First-principles data

At the DFT-r2SCAN level, Ba$_2$PtAl$_2$ [R-3m, rhombohedral] shows a bulk modulus B of 23.7 GPa. According to r2SCAN+rVV10, TlHgO [C2/m, monoclinic] has a formation energy from the elements of -0.50 eV atom⁻¹. At the DFT-r2SCAN level, Y$_2$PdAl$_6$Si$_4$ [R-3m, rhombohedral] shows a volume of 19.4 Å³ per atom. According to r2SCAN+rVV10 shifted to the HSE06 gap, Rb3HTe [Pm-3m] has a long-wavelength refractive index of 1.95, a clamped-ion dielectric permittivity ε(∞) of 3.79, an index of refraction n for 589 nm light of 2.06, an Abbe number (ν$_d$) of 11, a photon energy hν at the 1 per micron onset of direct absorption of 3.58 eV and a theoretical absorption onset relative to the band gap of 0.02 eV. According to DFT-r2SCAN, La$_7$Zn$_3$N$_2$ [Cmmm, orthorhombic] has a volume of 26.0 Å³ per atom. According to DFT-r2SCAN, Y$_2$PtAl$_3$ [R-3m, rhombohedral] has an absorption cross section per particle volume (C$_{abs}$/V) for a small sphere immersed in water, 400 to 700 nm of 22 μm²/μm³ and an absorption cross section per particle volume (C$_{abs}$/V) for a small sphere immersed in water, 700 to 1350 nm of 5.2 μm²/μm³. At the DFT-r2SCAN level, Sc$_2$AgZn$_2$ [P4/mbm, tetragonal] shows a mean Bader charge on scandium atoms of 1.52 e, a mean Bader charge on silver atoms of -0.90 e and a mean Bader charge on zinc atoms of -1.07 e. According to DFT-r2SCAN, YIr$_2$Ga$_2$ [I4/mmm, tetragonal] has a plasma frequency of 4.82 eV, an RMS Fermi velocity of 6.52 ×10⁵ m/s, a product of resistivity and mean free path of 14.5 ×10⁻¹⁶ Ω m², a minimum plasma frequency of 4.14 eV, a largest principal value of ω$_p$ of 5.96 eV and a resistivity × MFP along the best axis of 10.0 ×10⁻¹⁶ Ω m². At the DFT-r2SCAN level, Rb$_2$NaMg$_2$H$_7$ [I4/mmm, tetragonal] shows a mean Bader charge on rubidium atoms of 0.76 e, a mean Bader charge on sodium atoms of 0.89 e, a mean Bader charge on magnesium atoms of 1.65 e and a mean Bader charge on hydrogen atoms of -0.82 e. At the DFT-r2SCAN level, Sr2Zn2Si [C2/m] shows an average QTAIM atomic volume of Sr of 21.7 Å^3, an average QTAIM atomic volume of Zn of 28.9 Å^3 and an average QTAIM atomic volume of Si of 32.0 Å^3. At the r2SCAN+rVV10 level, BaZnP [C2/m, monoclinic] shows a number of 5p electrons per barium atom in filled states of 6.0, a centre of gravity of the occupied Ba 5p states with respect to the Fermi energy of -13.86 eV, a number of 3d electrons per zinc atom in filled states of 10, a centre of gravity of the occupied Zn 3d states with respect to the Fermi energy of -7.67 eV, a number of 3p electrons per phosphorus atom in filled states of 4.9 and a centre of gravity of the occupied P 3p states with respect to the Fermi energy of -2.46 eV. According to DFT-r2SCAN, Sc$_4$Co$_3$Ni [P4/mmm, tetragonal] has an imaginary part of the dielectric constant due to interband transitions at 0.5 eV of 4.3, an imaginary part of the dielectric constant due to interband transitions at 0.75 eV of 9.1, an imaginary part of the dielectric constant due to interband transitions at 1 eV of 17, an imaginary part of the dielectric constant due to interband transitions at 1.25 eV of 19, an imaginary part of the dielectric constant due to interband transitions at 1.5 eV of 18 and an imaginary part of the dielectric constant due to interband transitions at 2 eV of 14.